At the DFT (PBE) level, AlGa2ScN4 (P3m1, #156) (+1.2% isotropic strain within the (0001) plane) shows a mean electron effective mass of 0.22 electron masses.
At the mBJ level, ScInN2 (C2/m) shows a mean electron effective mass of 0.91 electron masses.
At the DFT (r2SCAN) level, VTaO5 (Pnma, #62) shows a mean electron effective mass of 0.73 electron masses.
At the DFT (PBEsol) level, GaAl3O6 (R3) (+1.5% shear strain between [11-20] and [1-100]) shows a mean electron effective mass of 0.38 electron masses.
According to revPBE, α-quartz SiO2 (P3121) has a mean electron effective mass of 0.51 electron masses. Experiment gives SiO2 (amorphous) an electron mass of 0.5 m_e (film, tunnelling effective mass, thermally grown thin oxide, Fowler-Nordheim tunnelling).
At the GLLB-SC level, tetragonal strontium zirconate shows a mean electron effective mass of 0.77 electron masses.
At the DFT (PBE) level, cubic K2TeCl6 (Fm-3m) (at 1 GPa) shows a mean electron effective mass of 0.55 electron masses.
At the DFT (PBE) level, HfSi2C3 (P3m1, #156) (remark: doubtful) shows a mean electron effective mass of 0.68 electron masses.
At the DFT (PBE) level, HfZnCu2S4 (I-4, #82) shows a mean electron effective mass of 0.57 electron masses.
At the DFT (PBEsol) level, Cd5SnS2Se4 (P3m1) shows a mean electron effective mass of 0.14 electron masses.
According to GLLB-SC, Sc2Ge2Te5 (P-3m1, #164) (remark: doubtful) has a mean electron effective mass of 0.49 electron masses.
According to DFT-LDA, In2GaP3 (P3m1) (+0.75% uniaxial strain along [0001]) has a mean electron effective mass of 0.06 electron masses.
At the DFT (PBEsol) level, a 2D form of germanium phosphide (in-plane εxx = εyy = -2.4%) shows a mean electron effective mass of 0.29 electron masses.
At the DFT (PBEsol) level, ordered Ga0.5Al0.5N (Pmn21, #31) (+3% biaxial strain in (100), no Poisson relaxation) shows a mean electron effective mass of 0.22 electron masses.
At the DFT-LDA level, TiSnPb2O6 (Pmm2, #25) (-1.6% isotropic strain within the (001) plane) shows a mean electron effective mass of 0.75 electron masses.
According to mBJ, GaScSi2O7 (C2, #5) (using the ScInSi2O7 cell parameters) has a mean electron effective mass of 1.51 electron masses.